Task: estimate the DFT (PBEsol) result for randomly distributed Ta_Cu substitutional defects in Cu (space group Fm-3m) (12.0 defects per 100 lattice sites).
Answer: calculated density 10.6 g/cc and relative volume difference from the pristine crystal with the same number of sites (uncertain by 0.5 percentage points or more) 8.2 %